Si(CH3)(OC(CH3)(CHC(CH3)(O))) adsorbed on Ru(0001) by RPBE//rev-vdW-DF2 (remark: the same calculation in rev-vdW-DF2 missed its lab check) → ΔE_f [CH4(g)/SiH4(g)/H2O(g)/H2(g) reference] 5.45 eV